monocalcium ferrite in Pnma, #62
functional: r2SCAN
formation energy: -2.14 eV per atom
experimental value: formation enthalpy -363.37 kcal/mol (298 K)

Zr₈ON₂ in C2/m, #12, (001) facet
functional: r2SCAN
surface energy γ: 1.73 J/m2